First-principles data

Q: What does DFT-HSE06 give for near-interfacial H_i defect in an a-Al₂O₃/a-In₃GaZn₂O₈ stack (0.5 Å into the amorphous In3GaZn2O8 from interface 1, bonded to 1 O at charge +1, bonded to 1 Ga + 1 Zn at charge -1) (remark: one site in one model; one charge is only metastable; this method missed its lab check)?
A: The +1/0 trap level above the valence band edge of amorphous In₃GaZn₂O₈ is 5.75 eV, the (+1/0) charge transition level below the CBM of amorphous In₃GaZn₂O₈ is -3.49 eV, the +1/0 trap level above the valence band edge of amorphous Al₂O₃ is 5.58 eV, the (+1/0) charge transition level below the CBM of amorphous Al₂O₃ is -0.14 eV, the +1/-1 trap level above the valence band edge of amorphous In₃GaZn₂O₈ is 3.87 eV and the (+1/-1) charge transition level below the CBM of amorphous In₃GaZn₂O₈ is -1.61 eV.

Task: estimate the HISS result for tungsten on the indium site near the interface of a-HfO₂ on a-In₃GaZn₂O₈ (1.3 Å into the amorphous In3GaZn2O8 from interface 1) (remark: one site in one model; one charge is only metastable; the glass itself may hold the carrier; includes a wider rearrangement of the stack; the same calculation in HSE06 missed its lab check).
Answer: +2/+1 trap level above the valence band edge of amorphous In₃GaZn₂O₈ 3.23 eV